Q: What does DFT (r2SCAN) give for tetragonal Ag2SeI4 in I4/m, tetragonal?
A: The volumetric mass density is 5.328 g cm⁻³, the average distance from each atom to its closest neighbor is 2.843 Å, the a is 7.985 Å, the c is 7.845 Å and the average distance from the Se site to its 4 nearest neighbors is 2.833 Å.